Calculations on trigonal ScAlF$_{6}$ (space group P312) with HSE06 yield a theoretical least direct gap of 9.27 eV. With HSE06, we obtain for monoclinic tin hexaselenohypodiphosphate (space group P2$_{1}$/c) a theoretical least direct gap of 1.87 eV. Experimentally, it has a band gap of 1.73 eV (single crystal). With HSE06, we obtain for cubic Na$_{3}$SbTe$_{3}$ (space group P2$_{1}$3) a theoretical least direct gap of 2.12 eV and a theoretical band gap with spin-orbit coupling of 1.88 eV. With HSE06, we obtain for Be3PdS4 (space group P42/mmc) a theoretical least direct gap of 2.86 eV, a density of 3.53 g/cm³ and an energy above competing phases of 7 meV/atom.